{"formula": "TaRh2Al", "sg": "P4/mmm, no. 123", "xc": "DFT-LDA", "lowest zone-center optical phonon frequency (negative if imaginary) [cm⁻¹]": 136.4}
{"formula": "In4Al2PAs5", "sg": "P3m1, no. 156", "xc": "PET-MAD-S 1.6 (machine-learned potential)", "lowest zone-center optical phonon frequency (negative if imaginary) [cm⁻¹]": 31.22}
{"formula": "MgCdGe2As4", "sg": "I-4", "case": "at 2 GPa", "xc": "DFT (PBEsol)", "lowest zone-center optical phonon frequency (negative if imaginary) [cm⁻¹]": 44.04}
{"formula": "CaCd3O4", "sg": "Pmmm, no. 47", "xc": "DFT (PBEsol)", "lowest zone-center optical phonon frequency (negative if imaginary) [cm⁻¹]": 97.88}
{"formula": "In2AlGaS4", "sg": "Cm", "case": "+0.5% biaxial strain in the (010) plane", "xc": "DFT (PBEsol)", "lowest zone-center optical phonon frequency (negative if imaginary) [cm⁻¹]": 19.05, "⟨ε_∞⟩": 9.322, "mean long-wavelength refractive index": 3.053}
{"formula": "Ca2YS3", "sg": "P-3m1, no. 164", "case": "+1.5% axial strain in the [0001] direction", "xc": "DFT (PBEsol)", "lowest zone-center optical phonon frequency (negative if imaginary) [cm⁻¹]": 118.2}
{"formula": "ZrTa2Rh9", "sg": "P-3m1, no. 164", "xc": "DFT (PBEsol)", "lowest zone-center optical phonon frequency (negative if imaginary) [cm⁻¹]": 101.3}
{"formula": "IrPt2", "sg": "P-3m1, no. 164", "xc": "HSE06 hybrid DFT", "lowest zone-center optical phonon frequency (negative if imaginary) [cm⁻¹]": 78.87}
{"formula": "MgZn4SeTe4", "sg": "Imm2, no. 44", "xc": "DFT (PBEsol)", "lowest zone-center optical phonon frequency (negative if imaginary) [cm⁻¹]": 35.59}
{"formula": "AgYSn2", "sg": "P4/mmm, no. 123", "xc": "DFT (PBEsol)", "lowest zone-center optical phonon frequency (negative if imaginary) [cm⁻¹]": 66.89}
{"formula": "CaBi2ZrO6", "sg": "R3, no. 146", "case": "3 GPa", "xc": "DFT (PBEsol)", "lowest zone-center optical phonon frequency (negative if imaginary) [cm⁻¹]": 85.18, "⟨ε_∞⟩": 5.843, "mean long-wavelength refractive index": 2.417, "n_e − n_o": -0.087}
{"formula": "TaWMo4", "sg": "Cmmm, no. 65", "case": "under biaxial strain of -3% in the (010) plane, other dimensions fixed", "xc": "HSE06 hybrid DFT", "lowest zone-center optical phonon frequency (negative if imaginary) [cm⁻¹]": 152.6}